With HSE06, we obtain for Zn(La) in hexagonal lanthana (charge +2, spin 3/2, about C3v symmetry, nucleus: La with 7 O at 2.34 to 2.76 Å, 2.75 Å from the atom with the most spin, mean of 3 alike) (remark: a lower, rearranged state exists; the ground state is unsure; the isotropic part lacks core polarization) a ¹³⁹La A-tensor principal component (smallest in magnitude) of -6.59 MHz, a ¹³⁹La A-tensor principal component (intermediate in magnitude) of -8.21 MHz and a principal ¹³⁹La hyperfine coupling of largest magnitude of -8.71 MHz.